DFT results

Compound & Symmetry & System & experiment & Method & Remark & Result \\
\hline
In1 P1 & - & applied [110]–[001] shear of +1.2% & unstrained In1 P1 (zincblende, F-43m): thermal conductivity = 0.7 W/(cm K), or 70 W/(m K) (300 K) & PBEsol & - & lowest optical phonon at the zone centre (negative if imaginary) 295.3 cm⁻¹; mean lattice thermal conductivity at 300 K 61.83 W/(m K); mean lattice thermal conductivity at 300 K with a single isotope of each element 62.46 W/(m K) \\
WAg2Cu & P4/mmm & - & - & SG4 & without LO-TO splitting & highest zone-center phonon frequency 207 cm-1 \\